## 4H-CSi [P6_3mc], boron at the carbon position next to chlorine at the carbon position, 4H polytype, charge -2, on the C site with 4 Si at 1.88 to 1.90 Å and the C site with 4 Si at 1.89 Å, atom: B with 4 Si at 1.86 to 1.92 Å, part of the defect
PBEsol ΔSCF on r2SCAN geometries results
remark: such values missed their lab check, which had only other elements
B 1s core-level binding energy shift relative to substitutional B on the Si site in charge state -1: -3.55 eV

## cubic BN, iron at the boron position, charge +1, atom: B with 4 N at 1.54 to 1.57 Å, 2.6 Å from the defect
HSE06 ΔSCF on r2SCAN geometries results
remark: such values missed their lab check, which had only other elements
B 1s binding energy shift with respect to the pristine bulk: 0.70 eV